Simulation summary

Formula & Symmetry & Method & Volume [Å³ per atom] \\
\hline
K$_{2}$SrCdSb$_{2}$ & Pmc2$_{1}$, #26 & r2SCAN meta-GGA & 33.9 \\
TlMnTe2 & R-3m & r2SCAN meta-GGA & 29.1 \\